- triply charged cation [Co(C6H5N3)(H2O)5]³⁺ in water, octahedral, singlet, ligand bound by 1 ring N, protonated at ring N; ligand, in any protonation state: benzotriazole: B3LYP-D4/C-PCM with 12 explicit outer waters average distance between Co and the coordinating ring N of the ligand 1.923 Å, average Co–Ow bond distance 1.924 Å, number of hydrogen bonds donated to outer-sphere water molecules 10, no. of H-bonds accepted from outer H₂O 2
- aqueous [Co(C3H4N2)2(H2O)4]²⁺, octahedral, quartet, ligand bound by 2 ring N, protonated at ring N ×2; ligand, in any protonation state: pyrazole: B3LYP-D4/C-PCM with 12 explicit outer waters average distance between Co and the coordinating ring N of the ligand 2.104 Å, average Co–Ow bond distance 2.151 Å, number of hydrogen bonds donated to outer-sphere water molecules 8, no. of H-bonds accepted from outer H₂O 1